Computed values

crystal	space group	case	functional	remark	result
Ba₅Ga₅Si	P6̄m2, hexagonal	germanium-for-silicon substitution (Ge(Si)), 1 in 4	HSE06 hybrid DFT	doubtful	density of states N(E) averaged over approximately E_F ± 0.4 eV 0.265 states/eV per atom
In₅Ga₃P₃As₅	Pmm2, orthorhombic	neutral arsenic vacancy (V(As)) (site 4 of 4), 32-atom cell	DFT (PBEsol)	doubtful	net magnetic moment of the simulation cell (spin only) 0.231 μB; largest local spin magnetic moment μ_spin 0.022 μB